Task: estimate the rev-vdW-DF2 result for the band of the torsion of CH3 bonded to N (mixed with the Hf-N stretch of N bonded to two C and Hf; one mode per cell) at the reacting site after the step N-H* + Hf(NEtMe)4 → N-Hf(NEtMe)3* + HNEtMe on α-cristobalite SiO₂(101) surface with 4.9 NH₂/nm² (simulation cell of 1.6 nm²) (remark: not checked against measurements; one of several forms of this termination; the product may have lower forms).
Answer: out-of-plane IR intensity per cell 2.3 km/mol